First-principles data

We ran r2SCAN on Ti8ON4 (space group P-4m2) and found that its ε_2 at 3 eV excluding the intraband (Drude) term is 12 and its ε_2 at 5 eV excluding the intraband (Drude) term is 8.1.